Relaxed structures from a DFT study of SiH3SiH2 adsorbed on Si-terminated tetragonal MoSi2(112) precovered with 9.7 CO per nm²

They can include metastable forms and reference structures, such as a clean host or a free molecule. Learned potentials proposed many of the starting structures, and made any amorphous part.

A slab (C12H5Mo24O12Si62), relaxed in rev-vdW-DF2 with the first 48 atoms held:
115
Lattice="12.8556 0 0 -3.222 9.6417 0 0 0 27.5" pbc="T T F"
Si 3.178 3.18 6
Si 9.606 3.18 6
Si -0.039 6.394 6
Si 6.389 6.394 6
Si 3.172 9.608 6
Si 9.6 9.608 6
Si 5.609 2.397 6.673
Si 12.036 2.397 6.673
Si 2.392 5.611 6.673
Si 8.82 5.611 6.673
Si -0.825 8.825 6.673
Si 5.603 8.825 6.673
Mo 1.581 1.583 7.321
Mo 8.009 1.583 7.321
Mo 4.793 4.797 7.321
Mo 11.22 4.797 7.321
Mo 1.576 8.011 7.321
Mo 8.004 8.011 7.321
Si 3.982 0.769 7.968
Si 10.41 0.769 7.968
Si 0.765 3.983 7.968
Si 7.193 3.983 7.968
Si 3.977 7.197 7.968
Si 10.404 7.197 7.968
Si 3.196 3.199 8.641
Si 9.624 3.199 8.641
Si -0.02 6.413 8.641
Si 6.407 6.413 8.641
Si 3.191 9.627 8.641
Si 9.619 9.627 8.641
Mo 5.597 2.385 9.289
Mo 12.024 2.385 9.289
Mo 2.38 5.599 9.289
Mo 8.808 5.599 9.289
Mo -0.836 8.813 9.289
Mo 5.591 8.813 9.289
Si 1.57 1.571 9.937
Si 7.997 1.571 9.937
Si 4.781 4.785 9.937
Si 11.209 4.785 9.937
Si 1.564 7.999 9.937
Si 7.992 7.999 9.937
Si 4 0.787 10.609
Si 10.428 0.787 10.609
Si 0.784 4.001 10.609
Si 7.212 4.001 10.609
Si 3.995 7.215 10.609
Si 10.423 7.215 10.609
Mo 3.221 3.181 11.313
Mo 9.601 3.161 11.338
Mo -0.059 6.412 11.321
Mo 6.434 6.402 11.282
Mo 3.149 9.636 11.308
Mo 9.612 9.629 11.267
Si 8.897 5.533 11.839
Si 5.595 2.39 11.941
Si 5.561 8.84 11.938
Si 12.02 2.413 11.966
Si 2.377 5.604 12.003
Si -0.848 8.796 11.959
Si 4.836 4.873 12.444
Si 7.994 8.186 12.416
Si 1.562 8.004 12.627
Si 1.548 1.555 12.686
Si 8.031 1.596 12.68
Si 11.217 4.811 12.722
Mo 0.805 4.002 13.227
Mo 4.023 7.264 13.198
Mo 10.435 0.776 13.306
Mo 10.331 7.243 13.251
Mo 4.029 0.782 13.391
Mo 7.156 3.994 13.383
Si 3.134 3.127 13.78
Si 7.732 6.367 13.814
Si 3.268 9.584 13.807
Si 9.562 9.637 13.784
Si 9.627 3.161 13.906
Si -0.014 6.293 13.875
Si 6.093 8.038 14.466
Si -0.334 2.358 14.745
Si 5.064 5.495 14.74
Si -1.054 9.107 14.685
Si 5.61 2.457 14.802
C 3.148 7.304 14.993
C 10.02 6.669 15.168
C 10.266 0.59 15.329
C 7.661 4.01 15.338
C 3.853 4.101 15.301
C 4.226 0.417 15.358
C 6.843 1.125 15.428
C -0.188 7.517 15.436
C 11 3.346 15.514
Si 1.919 4.381 15.516
O 4.712 3.204 16.052
C 5.867 6.96 16.138
O 2.745 7.361 16.087
C 1.241 0.169 16.306
O 9.825 6.398 16.276
O 7.507 0.84 16.378
C 0.407 1.538 16.381
O 4.382 0.23 16.502
O 10.324 0.538 16.489
O 7.873 4.043 16.479
O 10.77 3.766 16.594
O -0.055 7.125 16.56
O 5.996 6.939 17.306
O -2.068 9.068 17.252
O 0.14 1.944 17.488
Si 1.523 4.572 17.852
H 0.067 4.602 18.146
H 2.139 5.906 18.116
H 2.934 1.682 18.173
Si 2.818 2.937 18.959
H 4.173 3.521 19.174
H 2.163 2.656 20.269

A slab (C12H5Mo24O12Si62), relaxed in rev-vdW-DF2 with the first 48 atoms held:
115
Lattice="12.8556 0 0 -3.222 9.6417 0 0 0 27.5" pbc="T T F"
Si 3.178 3.18 6
Si 9.606 3.18 6
Si -0.039 6.394 6
Si 6.389 6.394 6
Si 3.172 9.608 6
Si 9.6 9.608 6
Si 5.609 2.397 6.673
Si 12.036 2.397 6.673
Si 2.392 5.611 6.673
Si 8.82 5.611 6.673
Si -0.825 8.825 6.673
Si 5.603 8.825 6.673
Mo 1.581 1.583 7.321
Mo 8.009 1.583 7.321
Mo 4.793 4.797 7.321
Mo 11.22 4.797 7.321
Mo 1.576 8.011 7.321
Mo 8.004 8.011 7.321
Si 3.982 0.769 7.968
Si 10.41 0.769 7.968
Si 0.765 3.983 7.968
Si 7.193 3.983 7.968
Si 3.977 7.197 7.968
Si 10.404 7.197 7.968
Si 3.196 3.199 8.641
Si 9.624 3.199 8.641
Si -0.02 6.413 8.641
Si 6.407 6.413 8.641
Si 3.191 9.627 8.641
Si 9.619 9.627 8.641
Mo 5.597 2.385 9.289
Mo 12.024 2.385 9.289
Mo 2.38 5.599 9.289
Mo 8.808 5.599 9.289
Mo -0.836 8.813 9.289
Mo 5.591 8.813 9.289
Si 1.57 1.571 9.937
Si 7.997 1.571 9.937
Si 4.781 4.785 9.937
Si 11.209 4.785 9.937
Si 1.564 7.999 9.937
Si 7.992 7.999 9.937
Si 4 0.787 10.609
Si 10.428 0.787 10.609
Si 0.784 4.001 10.609
Si 7.212 4.001 10.609
Si 3.995 7.215 10.609
Si 10.423 7.215 10.609
Mo 3.203 3.186 11.337
Mo 9.603 3.178 11.277
Mo -0.02 6.416 11.286
Mo 6.402 6.412 11.317
Mo 3.162 9.621 11.309
Mo 9.624 9.614 11.265
Si -0.816 8.828 11.798
Si 5.614 2.433 11.882
Si 2.398 5.589 11.943
Si 8.85 5.609 11.949
Si 12 2.369 11.961
Si 5.573 8.79 11.99
Si 1.564 1.607 12.547
Si 8.001 1.565 12.623
Si 11.237 4.822 12.595
Si 1.57 8.028 12.626
Si 8.055 8.057 12.638
Si 4.772 4.815 12.837
Mo 10.371 0.846 13.238
Mo 0.731 3.968 13.165
Mo 7.333 3.952 13.207
Mo -2.376 7.244 13.171
Mo 4.022 0.847 13.317
Mo 3.846 7.252 13.385
Si 9.693 3.345 13.809
Si -0.13 6.331 13.833
Si 6.792 6.318 13.826
Si -2.829 9.582 13.814
Si 6.399 0.062 13.876
Si 2.893 3.241 13.964
Si 5.636 2.624 14.433
Si -0.626 8.705 14.376
Si 1.994 5.771 14.625
C 4.394 3.995 14.747
C 11.963 0.717 14.867
C 9.36 1.22 14.918
Si -0.42 2.547 14.954
C 9.7 6.793 14.967
Si 7.077 8.623 14.989
C 3.546 1.266 15.205
C 7.594 4.136 15.189
C 3.412 7.865 15.241
Si 5.144 6.371 15.399
C 10.901 3.615 15.473
C 6.262 1.424 15.743
O 4.589 4.84 15.852
O 8.28 9.436 15.887
O 8.93 1.411 15.996
O 9.269 6.639 16.034
C -1.052 8.59 16.179
O 3.283 1.447 16.343
O 7.692 4.219 16.348
O 2.975 8.122 16.322
O 10.646 4.273 16.434
C 5.996 7.708 16.469
C 0.267 2.297 16.797
O 6.282 1.097 16.865
H 0.526 4.559 16.98
Si 1.573 5.643 16.964
O -1.396 8.462 17.268
H 0.847 6.869 17.415
O 6.108 8.008 17.62
O 0.48 1.8 17.8
H 3.644 3.629 18.307
H 4.42 5.959 18.398
Si 3.244 5.05 18.509
H 2.636 5.206 19.865

A slab (C12H5Mo24O12Si62), relaxed in rev-vdW-DF2 with the first 48 atoms held:
115
Lattice="12.8556 0 0 -3.222 9.6417 0 0 0 27.5" pbc="T T F"
Si 3.178 3.18 6
Si 9.606 3.18 6
Si -0.039 6.394 6
Si 6.389 6.394 6
Si 3.172 9.608 6
Si 9.6 9.608 6
Si 5.609 2.397 6.673
Si 12.036 2.397 6.673
Si 2.392 5.611 6.673
Si 8.82 5.611 6.673
Si -0.825 8.825 6.673
Si 5.603 8.825 6.673
Mo 1.581 1.583 7.321
Mo 8.009 1.583 7.321
Mo 4.793 4.797 7.321
Mo 11.22 4.797 7.321
Mo 1.576 8.011 7.321
Mo 8.004 8.011 7.321
Si 3.982 0.769 7.968
Si 10.41 0.769 7.968
Si 0.765 3.983 7.968
Si 7.193 3.983 7.968
Si 3.977 7.197 7.968
Si 10.404 7.197 7.968
Si 3.196 3.199 8.641
Si 9.624 3.199 8.641
Si -0.02 6.413 8.641
Si 6.407 6.413 8.641
Si 3.191 9.627 8.641
Si 9.619 9.627 8.641
Mo 5.597 2.385 9.289
Mo 12.024 2.385 9.289
Mo 2.38 5.599 9.289
Mo 8.808 5.599 9.289
Mo -0.836 8.813 9.289
Mo 5.591 8.813 9.289
Si 1.57 1.571 9.937
Si 7.997 1.571 9.937
Si 4.781 4.785 9.937
Si 11.209 4.785 9.937
Si 1.564 7.999 9.937
Si 7.992 7.999 9.937
Si 4 0.787 10.609
Si 10.428 0.787 10.609
Si 0.784 4.001 10.609
Si 7.212 4.001 10.609
Si 3.995 7.215 10.609
Si 10.423 7.215 10.609
Mo 9.618 9.632 11.249
Mo 3.174 3.187 11.329
Mo 9.597 3.16 11.291
Mo -0.031 6.392 11.312
Mo 6.428 6.42 11.323
Mo 3.16 9.63 11.313
Si 8.912 5.531 11.799
Si -0.83 8.82 11.812
Si 5.593 2.407 11.911
Si 12.011 2.39 11.921
Si 2.385 5.593 11.909
Si 5.536 8.802 11.995
Si 7.965 8.26 12.434
Si 1.555 1.597 12.62
Si 4.813 4.854 12.617
Si 7.967 1.608 12.671
Si 11.2 4.761 12.737
Si 1.591 8.007 12.658
Mo 10.422 7.186 13.232
Mo 4.008 0.825 13.331
Mo 10.375 0.87 13.322
Mo 7.21 4.031 13.334
Mo 3.949 7.209 13.279
Mo 0.775 3.97 13.407
Si -0.11 6.377 13.848
Si 7.884 6.405 13.787
Si -2.791 9.571 13.848
Si 6.386 0.001 13.882
Si 3.092 3.271 13.923
Si 9.609 3.394 13.938
Si -0.651 8.699 14.45
Si 5.565 2.568 14.552
Si 2.084 6.079 14.634
Si 11.994 2.422 14.656
Si 5.527 5.901 14.837
C 12.016 0.614 14.961
C 9.29 1.073 14.989
Si 7.222 8.526 15.03
C 9.989 6.627 15.104
C 4.051 7.935 15.141
C 3.526 1.162 15.246
C 4.276 3.715 15.215
C 7.494 3.981 15.33
C 1.009 3.603 15.361
C 6.221 1.187 15.682
C 10.668 3.398 15.653
O 4.621 4.863 15.856
O 8.348 9.352 15.984
O 8.817 1.18 16.055
O 9.806 6.355 16.223
C 6.461 7.059 16.158
C -1.167 8.693 16.238
O 4.063 8.131 16.306
O 3.28 1.232 16.393
O 1.162 3.385 16.506
O 7.643 3.973 16.483
O 6.156 0.799 16.793
O 10.556 3.804 16.765
Si 1.6 6.436 16.936
H 0.193 5.921 17.036
H 1.495 7.93 17.022
O 6.843 6.843 17.268
O -1.544 8.588 17.316
H 3.227 4.09 18.361
Si 3.017 5.544 18.593
H 4.308 6.281 18.59
H 2.313 5.753 19.893

A slab (C12Mo24O12Si60), relaxed in rev-vdW-DF2 with the first 48 atoms held:
108
Lattice="12.8556 0 0 -3.222 9.6417 0 0 0 27.5" pbc="T T F"
Si 3.178 3.18 6
Si 9.606 3.18 6
Si -0.039 6.394 6
Si 6.389 6.394 6
Si 3.172 9.608 6
Si 9.6 9.608 6
Si 5.609 2.397 6.673
Si 12.036 2.397 6.673
Si 2.392 5.611 6.673
Si 8.82 5.611 6.673
Si -0.825 8.825 6.673
Si 5.603 8.825 6.673
Mo 1.581 1.583 7.321
Mo 8.009 1.583 7.321
Mo 4.793 4.797 7.321
Mo 11.22 4.797 7.321
Mo 1.576 8.011 7.321
Mo 8.004 8.011 7.321
Si 3.982 0.769 7.968
Si 10.41 0.769 7.968
Si 0.765 3.983 7.968
Si 7.193 3.983 7.968
Si 3.977 7.197 7.968
Si 10.404 7.197 7.968
Si 3.196 3.199 8.641
Si 9.624 3.199 8.641
Si -0.02 6.413 8.641
Si 6.407 6.413 8.641
Si 3.191 9.627 8.641
Si 9.619 9.627 8.641
Mo 5.597 2.385 9.289
Mo 12.024 2.385 9.289
Mo 2.38 5.599 9.289
Mo 8.808 5.599 9.289
Mo -0.836 8.813 9.289
Mo 5.591 8.813 9.289
Si 1.57 1.571 9.937
Si 7.997 1.571 9.937
Si 4.781 4.785 9.937
Si 11.209 4.785 9.937
Si 1.564 7.999 9.937
Si 7.992 7.999 9.937
Si 4 0.787 10.609
Si 10.428 0.787 10.609
Si 0.784 4.001 10.609
Si 7.212 4.001 10.609
Si 3.995 7.215 10.609
Si 10.423 7.215 10.609
Mo 3.203 3.179 11.336
Mo 9.608 3.172 11.283
Mo -0.019 6.423 11.3
Mo 6.399 6.414 11.321
Mo 3.162 9.613 11.291
Mo 9.611 9.613 11.261
Si -0.829 8.834 11.795
Si 5.612 2.442 11.857
Si 12.011 2.372 11.926
Si 2.408 5.583 11.87
Si 8.846 5.615 11.947
Si 5.58 8.796 11.964
Si 1.533 1.588 12.578
Si 8.01 1.579 12.641
Si 11.232 4.809 12.602
Si 1.559 8.056 12.614
Si 8.059 8.061 12.644
Si 4.775 4.796 12.833
Mo 0.732 3.964 13.165
Mo 7.315 3.97 13.209
Mo -2.371 7.236 13.18
Mo 4.015 0.848 13.321
Mo 10.389 0.869 13.285
Mo 3.819 7.261 13.422
Si 6.425 0.129 13.802
Si 9.673 3.39 13.819
Si 6.755 6.332 13.842
Si -0.164 6.301 13.875
Si -2.807 9.559 13.863
Si 2.895 3.206 13.965
Si 5.676 2.538 14.425
Si 2.039 5.781 14.425
Si -0.59 8.689 14.368
Si -0.616 2.45 14.727
C 4.417 3.949 14.734
C 11.973 0.624 14.95
C 9.289 1.181 14.919
C 9.715 6.796 14.985
Si 7.013 8.599 15.011
C 3.48 1.239 15.205
C 7.641 4.189 15.174
C 3.312 8.001 15.208
Si 5.093 6.326 15.408
C 10.897 3.573 15.528
O 4.579 4.773 15.862
O 8.22 9.374 15.937
O 8.765 1.362 15.957
O 9.325 6.64 16.066
C 6.062 1.919 16.188
C 1.685 5.623 16.239
C -0.813 8.417 16.188
O 3.192 1.422 16.338
O 7.773 4.293 16.331
O 2.84 8.283 16.265
O 10.725 4.224 16.503
C 5.877 7.703 16.486
O 6.148 1.586 17.274
O 1.409 5.444 17.342
O -0.968 8.129 17.289
O 5.919 8.042 17.63
